Computed values

Task: estimate the r2SCAN+rVV10 result for half-Heusler ZrRuSb(1 1 0) surface.
Answer: E_surf 1.7 J/m²

Q: What does r²SCAN give for YNiIr2B2(0 2 1) surface (Cmmm, No. 65) (no spin)?
A: The E_surf is 1.9 J/m².

Task: estimate the r²SCAN result for Ti3Pt5(1 0 0) surface (Ibam, No. 72).
Answer: E_surf 2.1 J/m²

Task: estimate the r²SCAN result for the (111) surface of Zr2Ni (Cmcm) (no spin).
Answer: E_surf 1.7 J/m²

Task: estimate the r²SCAN result for Pd3TlH(1 1 1) surface (Pm-3m, No. 221).
Answer: E_surf 1.0 J/m²

Task: estimate the r2SCAN+rVV10 result for HgZnO2(11-20) surface (R-3m, No. 166).
Answer: E_surf 0.8 J/m²

Task: estimate the r2SCAN+rVV10 result for the (001) surface of Pt11Bi (C2/m) (another cut).
Answer: E_surf 1.3 J/m²

Q: What does r²SCAN give for Nd3AlTi3O12(0 0 1) surface (P1, No. 1)?
A: The E_surf is 1.2 J/m².

Task: estimate the GGA-PBE result for CsPt2Si2(0 0 1) surface (I4/mmm, No. 139) (another cut).
Answer: E_surf 0.5 J/m²

Task: estimate the r2SCAN+rVV10 result for SrAl2Ge2(01-11) surface (P-3m1, No. 164).
Answer: E_surf 0.7 J/m²

Q: What does r2SCAN+rVV10 give for Y5H7Se4(0001) surface (R3m, No. 160)?
A: The E_surf is 0.6 J/m².

Task: estimate the GGA-PBE result for the (111) surface of BaSrIr4 (F-43m) (another cut).
Answer: E_surf 1.0 J/m²